At the r²SCAN level, Mg6Cd2Ti4O7 (P-3m1) shows an energy of formation of -2.17 eV per atom.
According to r²SCAN, CsTa8B2Te8 (P4/m) has an energy of formation of -0.62 eV per atom.
At the r²SCAN level, triclinic Na2W4O13 (sodium tetratungstate) (P-1) (no spin) shows an energy of formation of -2.33 eV per atom. In experiments on Na2W4O13 (P-1), the formation enthalpy is -4157.6 kJ/mol (298 K).
At the GGA-PBEsol level, hexagonal C5 Hf2 W1 Zr2 (P63/mmc) shows an energy of formation of -0.79 eV per atom.